Simulation summary

r2SCAN+SOC predicts that Bi_Ti (8-fold site) in hexagonal pentatitanium trisilicide (substitution level 1/30) has a density of states within about 0.4 eV of the Fermi energy of 0.687 states/eV per atom.
TM predicts that Tl_Al in ScFe4Ga4Al4 in No. 139 (25% Tl doping) has a density of states within about 0.4 eV of the Fermi energy of 0.530 states/eV per atom, a spin polarisation near the Fermi level of -30.45 %, a total spin moment per cell of 5.851 Bohr magnetons and a maximum site-projected spin moment of 1.584 Bohr magnetons.
HSE06 hybrid DFT gives Al substituting for Fe in Mn2FeCo in Pmm2 (1 in 8) a density of states within about 0.4 eV of the Fermi energy of 0.652 states/eV per atom.
optPBE-vdW predicts that AgCuPS4 in No. 82 has a density of states within about 0.4 eV of the Fermi energy of 0.564 states/eV per atom.
HISS predicts that a neutral O interstitial in V5RuGa2 in P-4m2 (32-atom cell) has a density of states within about 0.4 eV of the Fermi energy of 0.474 states/eV per atom.
HSE06 hybrid DFT gives Rh_Ge^0 in CaPdRhGe2 in No. 119 (25 atoms/cell) a density of states within about 0.4 eV of the Fermi energy of 0.395 states/eV per atom.
vdW-DF2 gives V_Ni^0 in Pt2NiCu5 in No. 55 (32 atoms/cell) a density of states within about 0.4 eV of the Fermi energy of 0.669 states/eV per atom.
SOGGA gives Hf2Mn3Ga in No. 166 a density of states within about 0.4 eV of the Fermi energy of 1.104 states/eV per atom.